First-principles data

chromium selenide bromide [P3m1, #156] was studied in r2SCAN+rVV10, where its on-site magnetic moment m_Cr equals 2.95 Bohr magnetons and its on-site magnetic moment m_Se equals -0.17 Bohr magnetons.
Ti5TlSe8 [C2/m, #12] was studied in r²SCAN, where its 6s-projected local density of states at the Fermi level per eV per thallium atom equals 0.006, its 6p-projected local density of states at the Fermi level per eV per thallium atom equals 0.11, its 3d-projected local density of states at the Fermi level per eV per titanium atom equals 0.81 and its 4p-projected local density of states at the Fermi level per eV per selenium atom equals 0.059.
MnZn3Se4 [I-42m, #121] was studied in r²SCAN, where its net magnetic moment μ equals 0.00 μB per atom.
Y8NTe4S3 [R-3m, #166] was studied in r²SCAN, where its 4d-projected local density of states at the Fermi level per eV per yttrium atom equals 0.43, its 2p-projected local density of states at the Fermi level per eV per nitrogen atom equals 0.058, its 5s-projected local density of states at the Fermi level per eV per tellurium atom equals 0.006, its 5p-projected local density of states at the Fermi level per eV per tellurium atom equals 0.060 and its 3p-projected local density of states at the Fermi level per eV per sulfur atom equals 0.034.
Within r2SCAN+rVV10, K3BSe3 [C2/c] is found to have a DOS effective mass m_d* of the conduction band of 2.9 m_e, a conduction-band effective DOS at 300 K of 1.3e+20 per cm³, a splitting between the lowest and second-lowest conduction bands of 0.01 eV, a valence-band hole effective mass of 2.4 m_e, a m_h* (DOS) of 4.2 m_e and an effective valence band density of states (300 K) of 2.2e+20 per cm³.
Within HSE06, NaBiO2 [C2/c] is found to have a theoretical lowest direct bandgap of 2.00 eV, a theoretical energy gap including spin-orbit interaction of 2.04 eV and a theoretical smallest direct gap including spin–orbit coupling (SOC) of 2.04 eV.
UHgK2I6 [R3, #146] was studied in r2SCAN+U, where its J_s equals 0.045 T.
Within r2SCAN+U, Cs2NiPuO6 [C2/m] is found to have a DOS effective mass m_d* of the conduction band of 7.2 m_e, a conduction-band effective DOS at 300 K of 4.9e+20 per cm³, a gap to the next-higher conduction band in the same spin channel of 0.12 eV, an energy of the opposite-spin conduction band minimum above the CBM of 1.02 eV, a valence-band hole effective mass of 11 m_e and a m_h* (DOS) of 6.0 m_e.
Within r2SCAN+U+rVV10, CoTl6Cl8 [R-3m, #166] is found to have a formation energy from the elements of -1.08 eV/atom.
Within r²SCAN, Zr3SnC2 [P63/mmc] is found to have a bare conduction-electron plasma energy E_p of 4.35 eV, a minimum Drude plasma frequency over polarization directions of 3.73 eV, an energy of the lowest plasmon mode of 16.57 eV, a solar absorptance α_s (opaque) of 47 %, a VLT (10 nm film) of 27 % and a width of the hyperbolic frequency range of 0.00 eV.
AlZn2Au4Y [R-3m, #166] was studied in r²SCAN, where its ε_1 at 633 nm equals -12 and its imaginary part of the dielectric function at 633 nm equals 15.
Within r2SCAN+U, Mn2CaO4 [Pnma, #62] is found to have a V_zz(Ca) of -1.20 ×10²¹ V/m², an EFG asymmetry parameter η at the Ca site of 0.19, an abs(C_Q) for Ca of 1.19 MHz and a maximum calcium nuclear quadrupole resonance (NQR) frequency of 0.253 MHz.
Y3O [P6_322, #182] was studied in r²SCAN (remark: metallic, and in good metals electrons carry most of the heat), where its Wiedemann–Franz electronic thermal conductivity at 300 K equals 7.5 W/mK, its ratio of bulk modulus to shear modulus equals 1.73, its v_l equals 4.94 km/s, its v_t equals 2.82 km/s, its average sound velocity equals 3.14 km/s, its Debye characteristic temperature equals 327 K and its minimum phonon thermal conductivity equals 0.72 W/mK.
Tm2Ba3O5Cl2 [I4/mmm, #139] was studied in r2SCAN shifted to the HSE06 gap, where its static refractive index n(0) equals 1.87, its electronic contribution to the dielectric constant equals 3.50, its n at 589 nm equals 1.90, its long-wavelength birefringence equals 0.010, its Δn(589 nm) equals 0.010 and its V-number equals 44.
RuNiMnSi [F-43m, #216] was studied in r²SCAN (remark: metallic, and in good metals electrons carry most of the heat), where its ratio of bulk modulus to shear modulus equals 2.41, its v_l equals 6.45 km/s, its v_t equals 3.33 km/s, its average sound velocity equals 3.73 km/s, its Debye characteristic temperature equals 481 K and its minimum phonon thermal conductivity equals 1.4 W/mK.
Sb2TeS5 [Cmcm, #63] was studied in r2SCAN+rVV10, where its V_zz(Sb) equals -18.8 ×10²¹ V/m², its EFG asymmetry parameter η at the Sb site equals 0.41, its abs(C_Q) for Sb equals 247 MHz, its maximum antimony nuclear quadrupole resonance (NQR) frequency equals 71.9 MHz, its V_zz(Te) equals -22.4 ×10²¹ V/m² and its EFG asymmetry parameter η at the Te site equals 0.25.